Calculated properties

VNbN₂ [P3m1, trigonal]
functional: PBE
lattice parameter along the a axis: 3.106 angstrom
length of lattice vector c: 5.726 angstrom
mass density: 5.967 g/cc
nearest-neighbor distance averaged over all atoms: 1.909 angstrom

Ni3Fe [I4/mmm]
functional: PBE
magnetic moment per atom: 1.15 Bohr magnetons per atom
expt.: Fe0.25Ni0.75 (Pm-3m): saturation moment per atom = 1.22 μB (single crystal, 300 K, atomically ordered, volume magnetization)

MgCd2ZnO4 [P3m1]
functional: PBEsol
remark: without LO-TO splitting
top zone-centre optical mode: 575 cm^-1

VTaO₅ [Pmn2₁, orthorhombic], under biaxial strain of +1.6% in the (010) plane
functional: r2SCAN+D3(BJ)
strain energy: 7.146 meV/atom
mean in-plane stress σ∥ (positive = tensile): 5.219 GPa

BN, 2D form
functional: MS2
VBM depth below vacuum: 5.90 eV

Cd₂Co₂N [Cmmm, orthorhombic]
functional: PET-OMat-S (machine-learned potential)
remark: not the ground state
Voigt–Reuss–Hill shear modulus: 24.67 GPa
Hill-averaged Young's modulus: 68.21 GPa
frequency of the highest optical mode at Γ in the computed cell: 465.3 cm^-1
Poisson's ratio (Voigt–Reuss–Hill average): 0.382
longitudinal sound speed in the polycrystalline material: 3.901 km/s
transverse elastic wave velocity in the polycrystal: 1.702 km/s

InBiAsSb [R3m, rhombohedral], constrained to the BiAlAsSb lattice
functional: LDA
remark: doubtful
Fermi velocity averaged over the Fermi surface: 10.34 10⁵ m/s

ScInO₃ [R3̄c, rhombohedral]
functional: PBEsol
calculated minimum direct energy gap: 1.893 eV

ordered Sn₀.₀₆₂₅Si₀.₄₃₇₅Ge₀.₅ [Pm, monoclinic], under biaxial strain of +2% in the (100) plane
functional: PBEsol
maximum distance from Si to its first-shell neighbors: 2.478 angstrom
lattice strain perpendicular to the (100) planes: -1.255 %

TaTi [Cmmm, orthorhombic], under biaxial strain of +3% in the (001) plane
functional: SevenNet-0 (machine-learned potential)
volume: 17.9 Å3/atom

HfSiO₄ [C2/m, monoclinic]
functional: HSE06
calculated VBM–CBM gap: 5.93 eV
expt.: HfSiO4 (amorphous): band gap = 6.0 eV

Cd₂BeS₂Se [P3m1, trigonal]
functional: HSE06@PBE
calculated VBM–CBM gap: 1.78 eV

K2CoNiO4 [P-3m1]
functional: PBE
volume: 11.7 Å3/atom

Sn₅MgO₆ [P4mm, tetragonal], under biaxial strain of -1.5% in the (001) plane
functional: PBE+D3(BJ)
remark: doubtful: the gap is so narrow that the bands may be inverted
reciprocal of the direction-averaged inverse hole effective mass: 1.137 m0

Si11C [Pm], -0.5% biaxial strain in the (001) plane
functional: PBEsol
near-Fermi-level density of states (DOS, window half-width ≈ 0.4 eV): 0.074 states/eV per atom

YSc2N3 [Immm]
functional: PBEsol
remark: without LO-TO splitting
top zone-centre optical mode: 547 cm^-1

Bi₂SnTe₄, 2D form
functional: HSE06@PBE
calculated VBM–CBM gap: 0.91 eV

ordered Hf₀.₈Ti₀.₂C [Immm, orthorhombic], under biaxial strain of +1.6% in the (100) plane
functional: MACE-MPA-0 (machine-learned potential)
volume: 12.5 Å3/atom

Lu₂MgO₄ [I4/mmm, tetragonal], pressure: 1.5 GPa
functional: PBE
remark: doubtful
softest optical mode frequency at q = 0 (negative if unstable): -170.4 cm^-1

SnPbF₄ [C222₁, orthorhombic], under biaxial strain of -1% in the (010) plane
functional: r2SCAN
lattice parameter along the a axis: 7.039 angstrom
unit-cell parameter b: 7.245 angstrom
length of lattice vector c: 8.102 angstrom
mass density: 6.461 g/cc
nearest-neighbor distance averaged over all atoms: 2.198 angstrom
minimum distance from Sn to its nearest neighbors: 2.113 angstrom
expt.: unstrained SnPbF4 (tetragonal, P4/nmm): density = 6.57 g/cm³ (X-ray density)

CrWAs₂Cl₂ [P6̄m2, hexagonal]
functional: LDA (VWN)
magnetic moment per atom: 0.00 Bohr magnetons per atom

WCrP2Cl2 [P-6m2], at 1 GPa
functional: LDA
near-Fermi-level density of states (DOS, window half-width ≈ 0.2 eV): 0.812 states/eV per atom

B2 RhAl [Pm-3m]
functional: PBE
C44: 109.7 GPa
Poisson's ratio (Voigt–Reuss–Hill average): 0.294
longitudinal sound speed in the polycrystalline material: 6.324 km/s
transverse elastic wave velocity in the polycrystal: 3.415 km/s
θD from elastic constants: 475.7 K

Ti₂CaSrO₆ [Fm3̄m, cubic]
functional: MACE-MPA-0 (machine-learned potential)
longitudinal sound speed in the polycrystalline material: 8.498 km/s
transverse elastic wave velocity in the polycrystal: 4.893 km/s
θD from elastic constants: 706.3 K